Si(100)-(2×1), with one Cl on each dimer atom, etch step Cl2(g) → Cl (on a further Si) + Cl (on a further Si), with the surface's Si-Si parted (the first reaction of Cl2 near the C-Si back bond of (*Si)2CCl2; once the site has reacted with 1 Cl2; C in place of the reacting Si atom), 1.18 nm² cell by rev-vdW-DF2//r²SCAN+rVV10 (remark: r2SCAN+rVV10 missed its lab check on barriers; another bond may react more easily; includes the strain of a crowded layer) -> activation barrier (from the adsorbed state) 0.56 eV, transition-state energy (relative to the separated reactants) 0.34 eV, reverse barrier 1.90 eV, overall barrier (largest rise from any state to a later one) 0.56 eV
(2×1) oxygen-covered Mo(110) surface at half-monolayer coverage in threefold sites, reaction Ti(NMe2)4 → Ti(NMe2)3* + NMe2* (dissociative adsorption), 1.12 nm² slab cell by rev-vdW-DF2//r²SCAN+rVV10 (remark: r2SCAN+rVV10 missed its lab check on barriers; a lower path may exist) -> activation barrier (from the adsorbed state) 0.03 eV, transition-state energy (relative to the separated reactants) -1.68 eV, reverse barrier 0.43 eV, overall barrier (largest rise from any state to a later one) 0.03 eV
2×1-reconstructed Si0.5Ge0.5(100) surface, one H per dimer atom, etch step (*Ge)2(*SiH)GeF + HF(g) + H2O(g) → (*Ge)2GeF2 + *SiH2 + H2O(g) (HF breaking the Ge-Si dimer bond, with H2O as the proton's relay), lateral cell area of 1.22 nm² by RPBE//r²SCAN+rVV10 (remark: r2SCAN+rVV10 missed its lab check on barriers; one random arrangement of the alloy) -> activation barrier (from the adsorbed state) 1.77 eV, transition-state energy (relative to the separated reactants) 1.35 eV, reverse barrier (from the adsorbed products) 1.62 eV
methylated amorphous SiO2 (a model of SiOCH), with 2.8 Si-CH3 and 1.4 OH per nm², carrying the product of O-H* + Ru(dmbd)(CO)3 → O-Ru(CO)3(dmbd·H)*, reaction Ru(CO)3(dmbd·H)* + H2 → Ru(CO)2(dmbd·H)(H2)* + CO, lateral cell area: 1.45 nm² by ωB97M-V//r²SCAN+rVV10 (remark: not checked against measurements; one patch of a glass that a learned potential made; the ligand could probably leave far faster unaided; the saddle may be that of another motion; the slab may have a lower form) -> activation barrier (from the adsorbed state) 1.19 eV, transition-state energy (relative to the separated reactants) 1.11 eV
amorphous Al2O3 film surface with an areal OH density of 7.2/nm², reaction SiMe2Cl2 → SiMe2Cl* + Cl* (SiMe2Cl2 = dichlorodimethylsilane), lateral cell area: 1.11 nm² by optB88-vdW//r²SCAN+rVV10 (remark: r2SCAN+rVV10 missed its lab check on barriers; a lower path may exist; one patch of a glass that a learned potential made; the slab has a lower form) -> activation barrier (from the adsorbed state) 1.22 eV, transition-state energy (relative to the separated reactants) 0.23 eV
TiN(111) + 1 ML O (next-layer N sites) + 1/3 ML H (on O), reaction O-H* + HfCl4 → O-HfCl3* + HCl, lateral cell area: 0.93 nm² by rev-vdW-DF2//r²SCAN+rVV10 (remark: r2SCAN+rVV10 missed its lab check on barriers; a higher saddle may lie on the way; includes a surface proton's move; other bonds change too) -> activation barrier (from the adsorbed state) 0.25 eV
β-phase Si3N4(0001) at coverages of 6.0 NH2 nm⁻² and 6.0 NH nm⁻², reaction N-SiH3* + NH2 → N-SiH2* + NH3 (hydrogen abstraction by a radical; following N-H* + SiH3(NiPr2) → N-SiH3* + HNiPr2; the grafted Si is bonded to one NH of the surface), periodic cell with a 1.50 nm² cross section by HSE06-D3(BJ)//r²SCAN+rVV10 with a ωB97M-V cluster correction (remark: not checked against measurements) -> activation barrier (from the adsorbed state) 0.10 eV, transition-state energy (relative to the separated reactants) 0.01 eV, reverse barrier (from the adsorbed products) 1.02 eV, overall barrier (largest rise from any state to a later one, desorption included) 0.16 eV
amorphous HfO2 film surface with an areal OH density of 6.7/nm², reaction O-H* + MoO2Cl2 → O-MoOCl2(OH)*, lateral cell area: 1.19 nm² by rev-vdW-DF2//r²SCAN+rVV10 (remark: r2SCAN+rVV10 missed its lab check on barriers; a higher saddle may lie on the way; one patch of a glass that a learned potential made) -> activation barrier (from the adsorbed state) 0.37 eV, transition-state energy (relative to the separated reactants) -1.14 eV
W(110) with its terrace covered by 0.9 Cl per nm², etch step *WO2Cl + *Cl → WO2Cl2(g) (the W is an adatom, and takes Cl from the terrace), lateral cell area of 1.13 nm² by rev-vdW-DF2//r²SCAN+rVV10 (remark: not checked against measurements; a higher saddle may lie on the way) -> activation barrier (from an intermediate) 0.80 eV, reverse barrier (from an intermediate) 0.18 eV, overall barrier (largest rise from any state to a later one, desorption included) 4.71 eV
AlN(0001) with 3/4 ML NH2 and 1/4 ML NH3 on the top-layer Al atoms, reaction N-H* + Ru(EtCp)(NC4H4) → N-Ru(NC4H4)* + EtCpH (Ru(EtCp)(NC4H4) = (ethylcyclopentadienyl)(pyrrolyl)ruthenium), lateral cell area: 1.00 nm² by HSE06-D3(BJ)//r²SCAN+rVV10 (remark: r2SCAN+rVV10 missed its lab check on barriers; a higher saddle may lie on the way; a lower path may exist; crowded by its periodic images; the polar slab has an unscreened field) -> activation barrier (from the adsorbed state) 2.77 eV, transition-state energy (relative to the separated reactants) 1.92 eV
clean Ge(001)-2×1, reaction SiH2Cl2(g) → SiHCl2* + H* (dissociative adsorption) at the two atoms of one dimer (bare Ge and bare Ge), 2.56 nm² cell by HSE06-D3(BJ)//r²SCAN+rVV10 (remark: r2SCAN+rVV10 missed its lab check on barriers) -> activation barrier (from the adsorbed state) 0.58 eV, transition-state energy (relative to the separated reactants) -0.01 eV, reverse barrier 1.80 eV, overall barrier (largest rise from any state to a later one) 0.58 eV